yttrium scandium fluoride (YScF6) [Fm-3m, cubic] by r2SCAN+SOC => conduction-band spin-splitting coefficient α 0.00 eV Å
Lu(BH4)3 [Fm-3c] by r2SCAN+SOC => conduction-band spin-splitting coefficient α 0.00 eV Å
Rb3HTe [Pm-3m, cubic] by r2SCAN+SOC => conduction-band spin-splitting coefficient α 0.00 eV Å
cubic perovskite strontium zirconium trioxide by r2SCAN+SOC => conduction-band spin-splitting coefficient α 0.00 eV Å
sodium yttrium hafnium selenide (Na3Y3HfSe8) [R-3m, rhombohedral] by r2SCAN+SOC => conduction-band spin-splitting coefficient α 0.00 eV Å
calcium zirconium selenide (Ca6ZrSe8) [Fm-3m, cubic] by r2SCAN+SOC => conduction-band spin-splitting coefficient α 0.00 eV Å
CaTiF6 [Fm-3m] by r2SCAN+SOC => conduction-band spin-splitting coefficient α 0.00 eV Å
Ba2HfTiS6 [Fm-3m] by r2SCAN+SOC => conduction-band spin-splitting coefficient α 0.00 eV Å